Compound, Space group, Case, Theory, Result
TaNbC, "C2/m, monoclinic", "(100)-oriented surface, outermost layer TaNb, subsurface 2 C", r2SCAN, outward relaxation of surface Nb atoms relative to the slab center -0.02 Å; outward relaxation of surface Ta atoms relative to the slab center -0.04 Å
C12H8N4S4Zn, "C2/c, monoclinic", "(010)-oriented surface, outermost layer 2 S (out of C2H2S2), subsurface 2 C (out of C2H2), 2 N (out of ZnN2), 2 S, Zn (out of ZnN2), 2 H, 2 H (out of C2H2), 2 C, 2 C, 2 N, 2 C, C2H2 (out of C2H2S2) and 2 H", r2SCAN+rVV10, outward relaxation of surface S atoms relative to the slab center -0.42 Å
CaCl2, P42/mnm, "(100) surface, ending in Cl over Ca", r2SCAN+rVV10, outward relaxation of surface Cl atoms relative to the slab center 0.06 Å
Sr2NdSbO6, P21/c, "(10-1) surface, ending in O over O and O", r2SCAN, outward relaxation of surface O atoms relative to the slab center -0.38 Å